pristine (1̄11) facet of m-HfO₂, C atom (in C9H17N2Zr; bonded to 3 H and N; 1.7 Å above the adsorbate-free surface's top heavy atom; one of 3 alike) of the adsorbed product of the step ZrCp(NMe2)3 → Zr(C5H5)(NMe2)2* + NMe2*, adsorbed at a surface density of 0.76 × 10¹⁴ per cm² | r2SCAN ΔSCF on r2SCAN+rVV10 geometries (remark: its lab check passed, but had no case like this; the product may have lower forms) | EB(C 1s) (adsorbate-free surface E_vac = 0, calibrated to one experimental line) 290.68 eV